Task: estimate the DFT-PBEsol result for tetragonal Nb₂Fe (space group I4/mmm, no. 139).
Answer: calculated electronic band gap 0.0 eV

Q: What does MS-PBEl give for IrO2 (space group Pa-3)?
A: The calculated electronic band gap is 0.0 eV.
When IrO2 (rutile, P42/mnm) is measured, the band gap is 0 eV (metallic, no gap).

Q: What does hybrid DFT (HSE06) give for tetragonal CaLaTeSe (space group P4/mmm, no. 123) (1 + 1 superlattice)?
A: The calculated electronic band gap is 0.0 eV.

Task: estimate the DFT-PBEsol result for monoclinic TiNbW₂C₃ (space group P2/m, no. 10) (2 + 2 superlattice).
Answer: calculated electronic band gap 0.0 eV

Task: estimate the hybrid DFT (HSE06) result for orthorhombic CoNiInSb (space group Pmn2₁, no. 31).
Answer: calculated electronic band gap 0.0 eV

Task: estimate the HSE12s result for rhombohedral CsGdS₂ (space group R-3m, no. 166).
Answer: calculated electronic band gap 2.8 eV

Task: estimate the DFT (r2SCAN) result for orthorhombic BaMgPb (space group Pnma, no. 62).
Answer: calculated electronic band gap 0.0 eV

Q: What does DFT-PBEsol give for Cd2MgSe2Te (space group Imm2)?
A: The calculated electronic band gap is 0.9 eV.